formula; symmetry; system; method; remark; ⁶⁹Ga isotropic hyperfine coupling [MHz]; anisotropic part (A∥ − a_iso)/2 of the ⁶⁹Ga hyperfine interaction [MHz]
wurtzite GaN; P63mc; Cd on Ga's site next to Si on Ga's site, charge +1, spin 1/2, about C1 symmetry, nucleus: Ga with 4 N at 1.92 to 1.99 Å, 1.95 Å from the atom with the most spin; DFT-HSE06; the isotropic part lacks core polarization; -95.4; 1.38
beta-Ga2O3; -; technetium dopant on a gallium site, charge +2, spin 1, on the Ga site with 6 O at a mean 2.00 Å, about C1 symmetry, nucleus: Ga with 6 O at 1.91 to 2.16 Å, 3.13 Å from the atom with the most spin; PBEsol on HSE06 geometries; the isotropic part lacks core polarization; 70.7; 2.42
zinc-blende GaAs; -; arsenic vacancy neighboring a carbon dopant on an arsenic site, charge -1, spin 1/2, about C1 symmetry, nucleus: Ga with 3 As at 2.50 to 2.65 Å and 1 Ga at 2.84 Å, 3.51 Å from the atom with the most spin; r2SCAN on HSE06 geometries; "this charge is never the stable one; the isotropic part lacks core polarization; in a test radical the isotropic part was over 25% off the all-electron value"; 206; 10.5